Computed values

DFT-r2SCAN gives the N<sub>S</sub>-Nb<sub>Mo</sub> complex in 2H-MoS<sub>2</sub> in No. 194 (2H polytype, at the measured lattice, charge 0, Cs symmetry) a mean separation of the defect's nitrogen atom from 2 neighbouring molybdenum atoms of 1.988 Å and a net spin magnetic moment of 0 Bohr magnetons.